Simulation summary

- BaZn2Cl6 (P-31m): r2SCAN+rVV10 volumetric mass density 3.41 g/cm^3, ΔE vs. competing phases 65 meV atom⁻¹, cohesive energy 3.39 eV per atom
- LaRhSi (P213), (210) surface plane: r²SCAN work function φ 3.5 eV
- Ga-doped GeSi (5% Si, [Ga] = 10^19.9 cm⁻³) grown at 700 °C: VASP (PBEsol) log10 of the p-type carrier density in 1/cm³ 19.90
- −1.5%-strained (111)-oriented diamond with fluorine surface termination: PBEsol E_grafting 1.30 eV per site
- RuIrP (Pnma): r²SCAN magnetic moment 0.0 μB/atom
- Li3TeI (P-3m1): r2SCAN+rVV10 volumetric mass density 3.43 g/cm^3, ΔE vs. competing phases 33 meV atom⁻¹, cohesive energy 2.98 eV per atom
- GdOBr (gadolinium oxybromide) (P-6m2), face: (0 0 1): a learned potential, on slabs that it relaxed and DFT didn't area-weighted surface energy of the Wulff shape (MLIP-relaxed slabs, no DFT relaxation) 0.69 J m-2, fractional contribution of the dominant facet family to the Wulff surface area, using MLFF-relaxed rather than DFT-relaxed slabs 27 %, equilibrium morphology flatness from MLFF-optimised slabs without DFT re-optimisation 2.12, elongation of the Wulff polyhedron based on surface slabs relaxed by a machine-learned force field instead of DFT 1, ECS sphericity from MLFF-relaxed slabs without DFT relaxation 0.88, proportion of the equilibrium habit covered by {001} faces, based on MLP-relaxed slabs without DFT re-relaxation 27 %
- KLaGeSe4 (P21): r2SCAN+rVV10 volumetric mass density 4.57 g/cm^3, ΔE vs. competing phases -25 meV atom⁻¹, cohesive energy 4.24 eV per atom
- Ca2AuSi (Amm2), (013) surface plane: r²SCAN E_surf 0.8 J m-2
- LaPdGe3 (I4mm): r²SCAN volumetric mass density 7.58 g/cm^3, ΔE vs. competing phases 2 meV atom⁻¹, cohesive energy 4.64 eV per atom, DOS at EF 0.23 per eV per atom
- YNi4Cu (P63/mmc): r²SCAN maximum on-site magnetic moment 0.32 μ_B, magnetic polarization J 0.15 T, magnitude of the spin polarisation of the Fermi-level density of states 44 %, min(E_non-FM) − EFM 8 meV per magnetic atom
- Ba4Ta3O8N2 (I4/mmm), (001) surface plane: r²SCAN work function φ 1.9 eV
- Y2ScRu2 (I4/mmm): r²SCAN enthalpy of formation -0.4 eV per atom
- CsNi2Sb2 (I4/mmm): r²SCAN atomic volume 27 Å^3/atom
- Ru Σ7(21-30) grain boundary with B and C solutes: VASP (PBEsol) grain boundary formation energy -0.186 J m-2, work of separation (WoS) 5.52 J m-2, embrittling potency ΔE_emb 0.208 eV per solute
- BaMg2Ag3 (I4/mmm): r²SCAN enthalpy of formation -0.1 eV per atom